We ran DFT (r2SCAN) on Pd3CuAg2 in P-3m1 and found that its lightness (L*) is 81, its a* coordinate in CIELAB color space is 0.00, its b* is 3 and its C* (CIELAB color) is 3.
We ran r2SCAN + spin-orbit coupling on La2O2(SeO4) in C2/c and found that its r2SCAN-calculated gap including spin-orbit effects is 4.11 eV.
When RbSnSbSe3 in P2_1/m is calculated with r2SCAN+rVV10, the calculated minimum direct band gap with spin-orbit coupling is 0.89 eV.
We ran DFT (r2SCAN) on V12WSn3 in Pmmm and found that its volume is 15 Å³/atom.
When PrCuGa3 in I4mm is calculated with DFT (r2SCAN), the spectral reflectance R(λ) at 450 nm is 58 %, the spectral reflectance R(λ) at 550 nm is 59 %, the spectral reflectance R(λ) at 633 nm is 61 % and the spectral reflectance R(λ) at 650 nm is 60 %.
We ran r2SCAN+rVV10 on indium bismuthide (InBi) in P4/nmm and found that its ρ × λ (worst axis) is 41.6 ×10⁻¹⁶ Ω m².
When Sr2ZnReO6 in I4/m is calculated with DFT (r2SCAN), the bandgap calculated with spin–orbit coupling (SOC) is 0.00 eV.
We ran DFT (r2SCAN) on Ta4SiSe8 in F-43m and found that its wavelength at the reflectance minimum is 390 nm and its dip reflectance is 25 %.